hexagonal La2O3 with a bare (0001) surface, O atom (bonded to Mo, and to La of the surface; one of 2 alike) of intact adsorbed MoO2Cl2, adsorbate coverage of 0.83 per nm² by r2SCAN ΔSCF on r2SCAN+rVV10 geometries (remark: its lab check passed, but had no case like this; the substrate's O line converged slowly) -> O 1s BE shift from the substrate line (initial-state part only) 2.19 eV